amorphous InGaZnO4 of low density (5.53 g/cm³), O atom (bonded to 2 Ga and 1 Zn; 2.67 Å from the defect) at interstitial H (charge -1; as H on metal; nearest metals In at 1.8 Å, In at 2.3 Å, Ga at 3.2 Å, Zn at 3.5 Å and Ga at 3.5 Å); HSE06 on r2SCAN geometries (remark: such values missed their lab check; a learned potential made the glass; usually not the lowest form at this charge); ¹⁷O quadrupolar coupling constant C_Q 5.19 MHz